WC predicts that Co5Pd (P-3m1) (at p = 15 GPa) has a total magnetic moment per atom of 1.41 Bohr magnetons per atom.

MACE-MPA-0 (machine-learned potential) predicts that ordered Zn0.5Cd0.5S (I-42d) has an E_form of -0.72 eV per atom.